Calculated properties

* In₂SrTe₆W in P-1: DFT-r2SCAN net magnetic moment μ 0.00 Bohr magnetons per atom